compound, space group, functional, Debye temperature from elastic constants [K]
HfN4NbZr2, Pmmm, PBEsol, 621.7
ordered AuIn0.5Al0.5SSe, P1, PBEsol, 171.8
ordered Cs0.25K0.25Rb0.5MgBi, I4mm, PBEsol, 154.5
Ag2MgS4Si, I-4, HISS, 272.5
L12 AuNi3, -, PBEsol, 369.3
CuGa3Sb2Se2, P-4m2, HSE06, 270.3
AgS2Sc, P-3m1, PBEsol, 283.5
ordered Cd0.2Zn0.8Se0.2Te0.8, R3m, HISS, 225.3
Au2GaSnSr, Imm2, r²SCAN, 160.5
CuHfSn, F-43m, PBEsol, 294.1
ordered CaHf0.5Zr0.5N2, P2/m, PET-OMat-S (machine-learned potential), 612.0
Ga4AlSb3As2, Imm2, MACE-MPA-0 (machine-learned potential), 254.1